DFT results

Crystal	Space group	Case	Functional	Remark	Result	experiment
YPtAl	P-62m	-	WC	doubtful: the average over energy may be far from the value at the Fermi level itself, and can even change the other way	average DOS within approximately ±0.2 eV of the Fermi level 0.665 states/eV per atom	-
NbPd4	I4/m	-	DFT-PBEsol	-	formation energy -0.38 eV/atom	-
GaGe2SbSe5	P3m1	-	r2SCAN+rVV10	-	theoretical density 5.624 g/cm3; average nearest-neighbor distance 2.635 angstrom; cell parameter a 3.837 angstrom; length of lattice vector c 16.95 angstrom; average nearest-neighbor distance at the 6-coordinate Ga site 2.661 angstrom	-
CoNi2Ga	P4/mmm	in the unit cell of PtNi2Ga	DFT-PBEsol	-	net spin moment 0.50 Bohr magnetons per atom	-
SrAg2PbS4	I-42m	+0.75% axial strain in the [100] direction	TM	-	computed E_gap 0.00 eV	-
zinc-blende InP	F-43m	-	PBE0-1/3	-	computed lowest direct band-gap energy E_dir 2.528 eV	band gap = 1.42 eV
Ge2Nb4GaSiSb4	I-42m	-	r2SCAN-L	-	formation energy -0.34 eV/atom	-
PdNi2ZnCd2	I4mm	-	SevenNet-0 (machine-learned potential)	-	shear sound speed (polycrystalline) 1.528 km s⁻¹; elastic-constant Debye temperature TD 209.3 K	-
Na2HgCl2Br2	C2	-	DFT-r2SCAN	without LO-TO splitting	highest Γ-point phonon frequency 217 cm-1	-
SrCaO2	P4/nmm	periodic 2/2 multilayer	DFT-PBEsol	-	formation energy -2.92 eV/atom	-
TaSn2	I4/mcm	-	RPA@r2SCAN	-	formation energy -0.06 eV/atom	-
Ti3MoIr2	Cmmm	-	DFT-PBEsol	-	intrinsic resistivity at 300 K 18.1 μΩ-cm	-
tetradymite-type Bi2Te2Se	R-3m	-	r2SCAN+D3(BJ)	-	cell parameter a 4.302 angstrom; length of lattice vector c 30.83 angstrom; theoretical density 7.582 g/cm3; average nearest-neighbor distance 3.051 angstrom; min. Bi–1NN distance 3.040 angstrom; longest center-to-vertex distance in the Bi coordination polyhedron 3.095 angstrom	a = 4.28, c = 29.86 Å (tetradymite type, hexagonal axes), density = 8.08 g/cm³ (kawazulite, calculated from X-ray cell)
Mg3MoP4	Pmn21	-0.5% axial strain in the [100] direction	PET-OMAD-S (machine-learned potential)	without LO-TO splitting	highest Γ-point phonon frequency 424 cm-1	-
HfZr2TiO8	I-42m	(001) biaxial strain, ε = +2%	DFT-HSE06	-	out-of-plane strain normal to (001) -1.138 %	-
Ca2ZrSnN4	P2/m	under 6 GPa	DFT-HSE06	-	average volume per atom 12.7 Å³ per atom	-
NbSnSe2	P-6m2	-	N12	-	average volume per atom 22.7 Å³ per atom	-
Cd3Pb2STe4	R3m	-	PET-OMAD-S (machine-learned potential)	-	formation energy -0.27 eV/atom	-
Au2N2C2SO	Pm	-	HSE06+D3	-	average volume per atom 19.2 Å³ per atom	-
Y2ScInN4	Pmm2	-	MACE-MPA-0+D3(BJ) (machine-learned potential)	-	average volume per atom 13.2 Å³ per atom	-
VAl	Cmmm	-	optB88-vdW	-	computed E_gap 0.00 eV	-
BiCuO4	Cmmm	(001) biaxial strain, ε = +0.5%	WC	-	average DOS within approximately ±0.2 eV of the Fermi level 0.400 states/eV per atom	-
Pd3SnSe5	R3	-	SOGGA	-	average DOS within approximately ±0.2 eV of the Fermi level 0.371 states/eV per atom	-
Na2LaScSeS3	Pm	-	r2SCAN50	-	computed lowest direct band-gap energy E_dir 5.320 eV	-
HfTiS4	P2/m	-	vdW-DF	-	formation energy -1.69 eV/atom	-
AgCuAl2S4	I-42m	-	DFT-r2SCAN	-	average volume per atom 19.7 Å³ per atom	-
GaAl2PAs2	P3m1	(0001) biaxial strain, ε = +1.2%	DFT-PBEsol	-	average volume per atom 22.4 Å³ per atom	-
MgZnTh2N4	Pmm2	-	DFT-HSE06	-	computed lowest direct band-gap energy E_dir 1.518 eV	-
HfCuRhIn	F-43m	-	DFT-r2SCAN	-	average volume per atom 16.5 Å³ per atom	-
SrBaZnN2	I4mm	-	MS1	-	average volume per atom 21.0 Å³ per atom	-
NiAuSn2	P-3m1	-	DFT-r2SCAN	-	average DOS within approximately ±0.4 eV of the Fermi level 0.432 states/eV per atom; maximum phonon frequency at Γ (simulation cell) 223.3 cm-1; mixing energy relative to AuSn and NiSn in the P63/mmc structure -26.46 meV per atom	-
RbFeF6	R-3m	in the unit cell of RbRuF6	MACE-MPA-0 (machine-learned potential)	without LO-TO splitting	highest Γ-point phonon frequency 509 cm-1	-